{"compound": "Nb4Ir5Ga", "space_group": "Pmmm", "method": "r2SCAN meta-GGA", "absorption cross section per unit volume of a small sphere in water from 400 to 700 nm [μm²/μm³]": 9.0, "absorption cross section per unit volume of a small sphere in water from 700 to 1350 nm [μm²/μm³]": 5.7}
{"compound": "AgO2Sr", "space_group": "P4/mmm, #123", "method": "r2SCAN meta-GGA", "absorption cross section per unit volume of a small sphere in water from 400 to 700 nm [μm²/μm³]": 32, "absorption cross section per unit volume of a small sphere in water from 700 to 1350 nm [μm²/μm³]": 9.5}
{"compound": "Ir2ZnSi", "space_group": "Cmcm", "method": "r2SCAN meta-GGA", "absorption cross section per unit volume of a small sphere in water from 400 to 700 nm [μm²/μm³]": 16, "absorption cross section per unit volume of a small sphere in water from 700 to 1350 nm [μm²/μm³]": 7.3}
{"compound": "Ag2BaSr2", "space_group": "P21/m, #11", "method": "r2SCAN meta-GGA", "absorption cross section per unit volume of a small sphere in water from 400 to 700 nm [μm²/μm³]": 48, "absorption cross section per unit volume of a small sphere in water from 700 to 1350 nm [μm²/μm³]": 6.9}